Computed values

compound	space group	theory	remark	lowest ω_opt(Γ) (< 0 if imaginary) [cm⁻¹]
Mo3 S4 Se6 W2	Cm	PET-OMat-S+D3(BJ) (machine-learned potential)	-	52.78
Ag1 Cu1 O1 Te1	P4/nmm	MACE-MPA-0 (machine-learned potential)	-	19.17
Hg4 Pb1 Se5	Imm2	PET-MAD-S 1.6 (machine-learned potential)	-	13.98
Al1 N1 V2	P63/mmc	PBEsol	-	105.2
Fe7 Zr6	R-3m	PBEsol	-	76.57
H1 Se2 Y1	P21/m	rVV10	-	37.20
BaPdP	P63/mmc	MACE-MPA-0 (machine-learned potential)	-	58.79
CdSbSe2I	C2/m	PET-OMAD-S (machine-learned potential)	-	25.66
Fe5Co3PtNi	P4mm	EAM (force field)	doubtful: it relaxed to a cell whose proportions differ from the given one's by over 8%	73.78
Cr4 Fe1	C2/m	PBEsol	-	157.8
Hf1 S4 Se2 Sn2	C2/m	PET-OMat-S+D3(BJ) (machine-learned potential)	-	38.92
Fe2Ir5Ni2	C2/m	PBEsol	not the ground state	102.0
Co1 Ir2 Ru1	P4/mmm	r²SCAN	doubtful	110.7
Au1 Bi1 Sn1	F-43m	PET-OMAD-S (machine-learned potential)	-	83.33
Ag3 Al5	P4/mmm	PET-OMat-S (machine-learned potential)	-	46.56
Cu2 Mg1 S2 Se2 Si1	Fmm2	PET-OMat-S (machine-learned potential)	-	59.09
Ca1 Se4 Y2	Imma	PBEsol	-	59.87
Pd1 Ru1 Sc2	P4/mmm	PET-MAD-S 1.6 (machine-learned potential)	-	123.7
C1 La6 Sb2	Fm-3m	MACE-MPA-0 (machine-learned potential)	-	47.61
Na2Nb2Se3S	P3m1	PET-OMAD-S (machine-learned potential)	-	41.66
Al1 Cu2 Y3	P4/mmm	PBEsol	-	76.86
BaSrPdAg	F-43m	PET-OMAD-S (machine-learned potential)	-	50.00
HfFeNiSi2	I-4m2	r²SCAN	-	137.4
Co1 Ni5 Pt6	Cmmm	PET-OMat-S (machine-learned potential)	-	77.06